## ordered Ga<sub>0.5</sub>Al<sub>0.5</sub>N (Pmc2<sub>1</sub>, orthorhombic)
GW (G0W0@r²SCAN) results
calculated band gap: 4.86 eV